Simulation summary

near-interface O vacancy complexed with 2 H atoms at GeO2/Ge(001), 0.4 Å deep in a-GeO2, measured from interface 1
functional: HSE06 hybrid DFT
remark: one site in one model; one charge is only metastable; this method missed its lab check
E_t − E_v (+2/0), Ge: -0.05 eV
E_t − E_v (+1/0), Ge: -0.55 eV